At the r2SCAN meta-GGA level, PbSiCSn in Pmm2 shows a formation energy per atom of 0.65 eV/atom. According to HSE06 hybrid DFT, Sc4AlSeS2 in P2/m has an atomic volume of 19.3 Å³ per atom. According to r²SCAN+D3(BJ), Zr2TiPtSe8 in P2/m (at 1 GPa) has an electronic density of states near the Fermi level (within about 0.4 eV) of 0.172 states/eV per atom. At the DFT (PBEsol) level, ScNbO4 (scandium niobate) in Cmmm shows a bulk elastic modulus of 199 GPa.